tetragonal WNi2Cu (P4/mmm) | r2SCAN meta-GGA | absorption of a small sphere in water (400 to 700 nm): 12 μm²/μm³ | absorption of a small sphere in water (700 to 1350 nm): 3.6 μm²/μm³